Calculations on monoclinic NaPbMnBr5 (space group C2/c) with r²SCAN+U+rVV10 yield a Mn–Br nearest-neighbor distance of 2.50 angstrom, a Na–Br nearest-neighbor distance of 2.92 angstrom and a Pb–Br nearest-neighbor distance of 2.95 angstrom.
Calculations on V3WFe2 (space group P4/mmm) with DFT (r2SCAN) yield a V 3d electron count per atom (filled states) of 3.9, a centroid of the occupied V 3d PDOS (E_F = 0) of -2.10 eV, a W 5d electron count per atom (filled states) of 5.1, a centroid of the occupied W 5d PDOS (E_F = 0) of -2.54 eV, a Fe 3d electron count per atom (filled states) of 6.7 and a centroid of the occupied Fe 3d PDOS (E_F = 0) of -2.93 eV.